Simulation summary

FeSbP [Pmn21] | SevenNet-l3i5 (machine-learned potential) (remark: without LO-TO splitting) | highest-frequency Γ mode without LO–TO splitting 406 cm⁻¹